Simulation summary

Task: estimate the rVV10 result for the neutral S vacancy (site 3 of 5) in ordered HfSSe0.6Te0.4 (Cm) (supercell size: 30 atoms).
Answer: density of electronic states g(E) within roughly 0.4 eV on either side of the Fermi level 0.395 states/eV per atom

Task: estimate the r2SCAN result for Sc2Mn2CSi2 (I4/mmm) (remark: doubtful).
Answer: density of electronic states g(E) within roughly 0.4 eV on either side of the Fermi level 0.660 states/eV per atom

Q: What does r2SCAN give for a Pd atom occupying an Au lattice site in MgYAuCu (F-43m) (1 out of 8)?
A: The density of electronic states g(E) within roughly 0.4 eV on either side of the Fermi level is 0.568 states/eV per atom.

Task: estimate the r2SCAN-L result for Ca2AgTeO6 (P1).
Answer: density of electronic states g(E) within roughly 0.4 eV on either side of the Fermi level 0.264 states/eV per atom